First-principles data

| crystal | space group | system | functional | result |
|---|---|---|---|---|
| LaNiZnAl | R3m, No. 160 | - | PET-OMat-S (machine-learned potential) | lowest optical phonon at the zone centre (negative if imaginary) 107.2 cm⁻¹ |
| ordered Ga₀.₅Al₀.₅N | P4/nmm, No. 129 | at a pressure of 2 GPa | GGA-PBEsol | volume 9 Å³ per atom |